Calculations on polar orthorhombic ZrO2 (space group 29) with cation-site Be at 3.12% and compensating O vacancies on 1.56% of the O sublattice (uniform switching through the tetragonal structure, (111) film, ε_biax = +2%, one quasirandom Zr31BeO63 cell) with DFT-r2SCAN (remark: not checked against measurements) yield a switching barrier of 30.5 meV per formula unit, an energy of the reversed state relative to the start, with the dopants left in place of 15.5 meV per formula unit and a spontaneous polarization (half the charge switched along c) of 39.2 μC/cm².
With DFT-r2SCAN, we obtain for a Zn atom (bonded to 4 O; 2.54 Å from the defect) at interstitial H (charge +1; as a hydroxyl; nearest metals Ga at 2.4 Å, Zn at 2.5 Å, Ga at 3.2 Å, Ga at 3.3 Å and In at 3.4 Å) in amorphous phase of InGaZnO4 (270 K/ps quench) (remark: not checked against measurements; a learned potential made the glass; without the cell's charged background, about 0.2 eV higher per unit of positive charge; with the core hole its sign may differ) an initial-state Zn 1s binding-energy shift (relative to its element's mean in the defect-free film) of 0.49 eV and an initial-state Zn 1s binding-energy shift (relative to the same atom without the defect) of 0.08 eV.
With r2SCAN ΔSCF on r2SCAN+rVV10 geometries, we obtain for an N atom (in a molecule with no bond to the surface; bonded to 2 C and Si; one of 2 alike) of intact adsorbed SiMe2(NMe2)2 on Ru(0001), with a full layer of H in fcc hollows (coverage 0.99 per nm²) (remark: its lab check passed, but had no case like this; at best metastable, as a reacted form is lower; the hole is probably overscreened in this small cell) a core-level N 1s binding energy (from the Fermi level, calibrated to one measured line) of 398.12 eV.
With r2SCAN molecular dynamics, we obtain for one impact of a neutral 50 eV Ar atom on restructured form of amorphous Al2O3 with F (perpendicular impact 0.1 Å from the topmost atom (F), trajectory 0.07 Å from F at +1.3 Å relative to the top and 0.98 Å from Al at the top, substrate T = 0 K, depth referenced to the highest host atom, negative values above it) (remark: one trajectory, not a mean; a learned potential made the glass) a distance from the projectile to its nearest atom (at 38.6 fs) of 2.80 Å, a distance from the projectile to its nearest atom (at 56.5 fs) of 2.33 Å, a distance from the projectile to its nearest atom (at 107.3 fs) of 2.57 Å, a distance from the projectile to its nearest atom (at 198 fs) of 2.58 Å, a distance from the projectile to its nearest atom (at 278.7 fs) of 3.36 Å and a distance from the projectile to its nearest atom (at 332.7 fs) of 3.97 Å.